Simulation summary

- BaPbHf2O6 in P4/mmm, tetragonal: PBEsol (remark: doubtful) conduction-band effective mass 0.82 m0